Computed values

Formula & Space group & Case & Theory & Remark & Result \\
\hline
a-Si$_3$N$_4$ with 4.3 NH$_2$/nm² and 4.3 NH/nm² & - & reaction N-H* + BCl3 → N-BCl2* + HCl, cell footprint 1.16 nm² & optB88-vdW//r²SCAN+rVV10 & not checked against measurements; its edge-sharing tetrahedra may be unusually reactive; one patch of a glass that a learned potential made; the adsorbed by-product has given its proton to another atom; the slab has a lower form & reaction energy (from the separated reactants to the adsorbed products) -1.47 eV; desorption energy of the gaseous product 0.84 eV \\
amorphous SiO2 with 4.1 OH per nm² & - & HfCl4 adsorbed on a full inhibitor layer of HCOOH (bound by HCOOH + OH* → CHO2* + H2O; 4.1 per nm²), less one molecule per cell,, 1.45 nm² cell & transition-state theory on ωB97M-V//r²SCAN+rVV10 & not checked against measurements; one patch of a glass that a learned potential made; the slab has a lower form; with estimated vibrations & Arrhenius activation energy of molecular desorption (250 °C) 1.25 eV; log10 of the rate constant of molecular desorption in s⁻¹ (150 °C) 2.9; log10 of the rate constant of molecular desorption in s⁻¹ (250 °C) 5.7; log10 of the rate constant of molecular desorption in s⁻¹ (350 °C) 7.6 \\
polar o-phase (Pca21) HfO$_2$ containing uncompensated O vacancies at a site concentration of 4.69% & - & Hf$_{32}$O$_{61}$ cell at zero stress, coherent polarization reversal in which polar layers become spacers and vice versa & HSE06 on r²SCAN+rVV10 geometries & not checked against measurements & switching barrier 73.1 meV per formula unit \\
In-Zn-O in the amorphous phase (In:Zn at. ratio 5:1) & - & O atom (of a hydroxyl; neighbours In at 2.25 Å (which has 6 O), In at 2.25 Å (6 O), In at 2.45 Å (5 O); H at 0.987 Å; 0.99 Å from the defect) at an O vacancy holding two H (charge +2; as one H on metal and a hydroxyl; the missing O was bonded to 3 In; nearest metals In at 2.1 Å, In at 2.1 Å, In at 2.3 Å, In at 3.4 Å and In at 3.6 Å) & r²SCAN ΔSCF & a learned potential made the glass; includes a lasting rearrangement of the glass; without the cell's charged background, about 0.2 eV higher per unit of positive charge & core-level O 1s binding-energy shift (relative to its element's mean in the defect-free film) 1.23 eV \\
C54 TiSi2(001) with one adsorbed F atom per cell & - & 157 Å² surface cell, with a the shortest axis and c the longest & LAK + Boltzmann transport & the same calculation in r2SCAN missed its lab check on pure metals; the bare face reconstructs in this cell & diffuseness 1 - p of electron scattering (share of drift momentum lost, 0 if specular) 0.479; added resistivity times thickness per surface of a thick film (averaged over current directions) 7.84 μΩ cm nm; added resistivity times thickness per surface of a thick film (current along [100]) 7.78 μΩ cm nm; added resistivity times thickness per surface of a thick film (current along [010]) 7.92 μΩ cm nm; diffuse-scattering cross-section per defect 33.4 Å²; rise in resistivity times thickness over the clean surface's, scaled to one defect per nm² 5.47 μΩ cm nm \\
diamond cubic Si & Fd-3m & vacancy of Si next to interstitial H, charge -1, spin 1, about C3v symmetry, nucleus: Si with 4 Si at 2.36 to 2.37 Å, 3.98 Å from the atom with the most spin, mean of 6 alike & PBEsol on HSE06 geometries & the ground state is unsure; the isotropic part lacks core polarization & isotropic ²⁹Si hyperfine coupling a -10.1 MHz; axial ²⁹Si hyperfine coupling b (A∥ = a + 2b) -1.80 MHz \\
gas-phase SiBrI$_3$ fragmenting into SiI$_3$ and atomic bromine & - & - & r²SCAN-D4//ωB97X-D3(BJ) & not checked against measurements & bond dissociation energy at 0 K 3.46 eV \\
wurtzite GaN & No. 186 & Be incorporated on the Ga sublattice, q = -1, defect density 1×10²⁰ cm⁻³, without phonon-carrier scattering, orientational average & r²SCAN + T-matrix and Boltzmann transport & this method missed its lab check on dopants that give free carriers; the defect's scattering is probably a little low & lattice thermal conductivity at 300 K (free paths limited by boundaries to 20 nm) 17.4 W/(m K); lattice thermal conductivity at 300 K (free paths limited by boundaries to 100 nm) 41.6 W/(m K); lattice thermal conductivity at 300 K (free paths limited by boundaries to 1000 nm) 89.4 W/(m K) \\
gas-phase dissociation SiH(NEt2)2 → SiH(NEt2) + NEt2 & - & - & r²SCAN-D4//ωB97X-D3(BJ) & not checked against measurements & bond dissociation energy at 0 K 2.20 eV \\
amorphous multicomponent oxide with In, Ga and Zn cations in a mole ratio of 2:1:1 & - & Zn atom (bonded to 4 O; 3.63 Å from the defect) at interstitial H (charge +1; as a hydroxyl; nearest metals Ga at 2.3 Å, In at 2.4 Å, Ga at 2.5 Å, Ga at 2.8 Å and In at 3.0 Å) & LAK on r²SCAN geometries & such values missed their lab check; a learned potential made the glass & quadrupole coupling C_Q of ⁶⁷Zn -35.3 MHz \\
Sn vacancy (V_Sn) in a free-standing puckered SnS monolayer & - & - & HSE06 & one charge is never the lowest in HSE06 (negative U); such values missed their lab check & transition level above valence band (+1/0) 0.13 eV; transition level below conduction band (+1/0) 2.11 eV; transition level relative to the vacuum level (+1/0) -5.08 eV; transition level above valence band (0/-1) 1.37 eV; transition level below conduction band (0/-1) 0.86 eV; transition level relative to the vacuum level (0/-1) -3.84 eV \\
amorphous multicomponent oxide with In, Ga and Zn cations in a mole ratio of 1:1:2 & - & O atom (neighbours Zn at 1.94 Å (which has 4 O), Zn at 1.97 Å (4 O), Zn at 1.99 Å (4 O), In at 2.25 Å (6 O)), no defects, quench #3 & r²SCAN ΔSCF & not checked against measurements; a learned potential made the glass & core-level O 1s binding-energy shift (relative to its element's mean in the defect-free film) -0.01 eV \\
N on O's site in a stack of amorphous SiO2 between Mo(110) electrodes with 1.8 more O per nm² & - & 4.7 Å from the electrode's outer plane at interface 1, in the amorphous SiO2, at a site bonded to 2 Si, 8.9×10¹³ per cm² & HSE06 & one site in one model & charge state at the electrode's Fermi level -1 e; number of Bader electrons that the electrode gains from the defect -0.42; length of the N atom's shortest bond, to Si 1.6 Å; Bader charge of the N atom -2.32 e \\
m-HfO$_2$ & - & Si incorporated on the Hf sublattice, charge -1, spin 1/2, about C1 symmetry, nucleus: O with 1 Si at 1.67 Å and 2 Hf at 2.11 to 2.19 Å, 1.67 Å from the atom with the most spin & PBEsol on HSE06 geometries & - & isotropic ¹⁷O hyperfine coupling a -61.6 MHz; axial ¹⁷O hyperfine coupling b (A∥ = a + 2b) -8.05 MHz; quadrupole coupling eQVzz/h of ¹⁷O -3.15 MHz; net spin on the atom (in its Voronoi cell) 0.053 electrons \\
CaPtIn & Pnma & r2SCAN structure, axes b < a < c & LAK & - & mean Fermi velocity 6.70 ×10⁵ m/s \\
O vacancy near the amorphous Al$_2$O$_3$/amorphous InGa$_3$Zn$_2$O$_8$ interface & - & 1.1 Å into the amorphous InGa3Zn2O8 from interface 1, total charge 0, reaction: the O vacancy + H2 → 2 H on its cations & r²SCAN + harmonic transition-state theory & one path at one site in one model; only H's modes are counted; no tunnelling; not checked against measurements & kinetic isotope effect on the forward rate, hydrogen over deuterium (at 125 °C) 4.1; kinetic isotope effect on the forward rate, hydrogen over deuterium (at 400 °C) 2.7; kinetic isotope effect on the reverse rate, hydrogen over deuterium (at 125 °C) 3.2; kinetic isotope effect on the reverse rate, hydrogen over deuterium (at 400 °C) 2.1 \\
unmodified anatase TiO$_2$(101) & - & etch step (*Cl)2(*O)(*OH)TiCl2 → the surface without it + TiCl4(g) (TiCl4 leaving; once the site has reacted with 4 HCl), simulation cell with a 1.16 nm² cross-section parallel to the surface & HSE06-D3(BJ)//r²SCAN+rVV10 & not checked against measurements; the saddle covers only part of the step; the saddle may be that of another motion & activation barrier 1.33 eV; reverse barrier (from the adsorbed products) 0.08 eV; overall barrier (largest rise from any state to a later one, desorption included) 2.11 eV \\
amorphous In-Ga oxide (In:Ga = 1:5) & - & Ga atom (bonded to 5 O; 3.33 Å from the defect) at interstitial H (charge +1; as a hydroxyl; nearest metals Ga at 2.4 Å, Ga at 2.5 Å, In at 2.7 Å, Ga at 2.8 Å and Ga at 3.0 Å) & HSE06 on r²SCAN geometries & such values missed their lab check; a learned potential made the glass & quadrupole coupling C_Q of ⁷¹Ga 13.4 MHz \\
amorphous Al2O3 with 7.2 OH per nm² & - & reaction [C6H13S]* + Mo(CO)6 → [C6H13S]Mo(CO)5* + CO at a full inhibitor layer of hexanethiol (bound by HexSH + OH* → C6H13S* + H2O; 4.5 per nm²), less one molecule per cell,, 1.11 nm² cell, gas at 10 Pa & transition-state theory on rev-vdW-DF2//r²SCAN+rVV10 & not checked against measurements; one patch of a glass that a learned potential made; the slab has a lower form; with estimated vibrations & Arrhenius activation energy of the reaction from the adsorbed state (250 °C) 2.57 eV; log10 of the rate constant of the reaction from the adsorbed state in s⁻¹ (250 °C) -12.5; log10 of the reverse rate constant in s⁻¹ (250 °C) 4.0; log10 of the reaction probability per collision (250 °C) -25.6 \\
the reaction IrCp(CO)2* → Ir(cyclo[CCHCHCHCH])(CO)2* + H* on Ir(111) & - & - & harmonic transition-state theory on optB88-vdW//rev-vdW-DF2 & the same calculation in rev-vdW-DF2 missed its lab check on barriers & log10 of the forward rate constant in s⁻¹ (200 °C) 5.9; log10 of the forward rate constant in s⁻¹ (300 °C) 7.2; log10 of the forward rate constant in s⁻¹ (400 °C) 8.2; log10 of the backward rate constant in s⁻¹ (300 °C, per site at unit coverages) 3.3; log10 of the reaction probability per collision from the gas (300 °C) 0.0 \\
gas-phase dissociative electron attachment e⁻ + SiH3(NsBu2) → SiH3⁻ + NsBu2 & - & - & B2GP-PLYP-D3(BJ)//ωB97X-D3(BJ) & not checked against measurements & thermochemical threshold energy at 0 K 2.45 eV \\
non-crystalline In$_2$O$_3$ & - & In atom (with a share of the trapped electrons; neighbours O at 2.10, 2.18, 2.19 and 2.25 Å; nearest metal In at 2.83 Å; 3.87 Å from the defect) at interstitial H (charge -1; as a hydroxyl; nearest metals In at 2.6 Å, In at 2.7 Å, In at 2.8 Å, In at 2.8 Å and In at 3.1 Å) & r²SCAN & not checked against measurements; a learned potential made the glass; it may ionize in a larger cell; metals trap two of the electrons, and in HSE06 such forms are almost never as stable as charge +1; includes a lasting rearrangement of the glass; without the cell's charged background, about 0.2 eV higher per unit of positive charge; with the core hole its sign may differ & initial-state In 1s binding-energy shift (relative to its element's mean in the defect-free film) 0.24 eV; initial-state In 1s binding-energy shift (relative to the same atom without the defect) 0.11 eV \\
reaction Ru(CH3C(CH)CHC(CH2)CH3)(dmpd)* → Ru(dmpd)* + CH3C(CH)CHC(CH2)CH3* on Ru(0001) & - & dmpd: 2,4-dimethylpentadienyl & rev-vdW-DF2 & this method puts whole depositions too far uphill & reaction energy (each species adsorbed separately) -0.43 eV \\
La$_7$Pt$_3$ intermetallic & No. 186 & geometry optimized at the r²SCAN level & r²SCAN with spin–orbit coupling & - & mean Fermi velocity 1.82 ×10⁵ m/s \\
amorphous multicomponent oxide with In, Ga and Zn cations in a mole ratio of 10:1:1 & - & In atom (with a share of the trapped electrons; neighbours O at 2.06, 2.14 and 2.19 Å; nearest metal In at 3.07 Å; 3.76 Å from the defect) at interstitial H (charge -1; as a hydroxyl; nearest metals In at 2.6 Å, In at 2.7 Å, In at 2.7 Å, In at 2.8 Å and In at 2.9 Å) & r²SCAN ΔSCF & not checked against measurements; a learned potential made the glass; it may ionize in a larger cell; metals trap two of the electrons, and in HSE06 such forms are almost never as stable as charge +1; without the cell's charged background, about 0.2 eV higher per unit of positive charge & core-level In 3d binding-energy shift (relative to its element's mean in the defect-free film) -0.31 eV \\
one Pt atom on free-standing monolayer GaSe with one Se vacancy in the upper face & - & at the transition state for passing through & r²SCAN+rVV10 & the path crosses beside the opening & height above the sheet's mid-plane -1.40 Å; Bader charge of Pt -0.50 e; Hirshfeld moment of Pt 0.00 μB; net spin moment 0 μB; shortest Pt-Ga distance 2.39 Å; shortest Pt-Se distance 2.52 Å \\
amorphous multicomponent oxide with In, Ga and Zn cations in a mole ratio of 1:1:4 & - & Zn atom (neighbours O at 1.92, 2.04, 2.08 and 2.11 Å; nearest metal Zn at 2.76 Å; 1.85 Å from the defect) at an O vacancy (charge +1; the missing O was bonded to 4 Zn; nearest metals Zn at 1.8 Å, Zn at 1.9 Å, Zn at 2.0 Å, Zn at 3.0 Å and Zn at 3.3 Å) & HSE06 on r²SCAN geometries & a learned potential made the glass; it may ionize in a larger cell; this form is never the stable one in HSE06 & net s spin on the atom (in its PAW sphere) 0.008 electrons; net p spin on the atom (in its PAW sphere) 0.009 electrons; net d spin on the atom (in its PAW sphere) 0.009 electrons \\
gas-phase dissociative electron attachment e⁻ + TeCl(SMe) → Te(SMe)⁻ + Cl & - & - & PBE0-D3(BJ)//ωB97X-D3(BJ) & not checked against measurements & thermochemical threshold energy at 0 K 0.77 eV \\
monoclinic Ga$_2$O$_3$ & - & complex of Mg incorporated on the Ga sublattice and a vacancy on the O sublattice, charge +1, on the O site with 4 Ga at 1.87 to 2.08 Å and the Ga site with 6 O at 1.94 to 2.08 Å, atom: Ga with 5 O at 1.86 to 2.05 Å, 2.3 Å from the defect & PBEsol ΔSCF on r²SCAN geometries & such values missed their lab check, which had only other elements & core-level Ga 2p binding-energy shift (relative to the same site in the perfect crystal) 0.65 eV; core-level Ga 2p binding-energy shift (relative to the mean over Ga's sites in the perfect crystal) 0.58 eV \\
gaseous Te(OEt)2⁺ & - & doublet, cation of: diethoxotellurium & ωB97X-D3(BJ) & - & Hirshfeld charge on the Te atom 0.81 e; least positive Hirshfeld charge on one ethoxo ligand 0.08 e; most positive Hirshfeld charge on one ethoxo ligand 0.11 e; Hirshfeld spin population on the Te atom 0.69; lowest Hirshfeld spin population on one ethoxo ligand 0.14; highest Hirshfeld spin population on one ethoxo ligand 0.17 \\
fluorinated monoclinic ZrO2(-111), with 18.0 F per nm² & - & etch step *ZrF4 + HCl(g) → *ZrF4-Cl + H (on 1 O) (HCl splitting its H-Cl bond), at a site with one Zr that starts bonded to O at 1.97, O at 1.99, O at 2.24, F at 2.02, F at 2.07, F at 2.16 and F at 2.36 Å, 1.33 nm² cell & HSE06-D3(BJ)//r²SCAN+rVV10 & not checked against measurements; a lower path may exist; the product is barely a minimum; the saddle may be that of another motion; the surface is metastable, as it has a lower form & reverse barrier 0.00 eV \\
the reaction AlH2(Me-amd)* → AlH2* + Me-amd* on Cu(111) & - & Me-amd: N,N'-dimethylacetamidinate & harmonic transition-state theory on RPBE//rev-vdW-DF2 & DFT didn't follow the whole path; a reactant or product has no intact minimum & log10 of the backward rate constant in s⁻¹ (300 °C, per site at unit coverages) 10.4 \\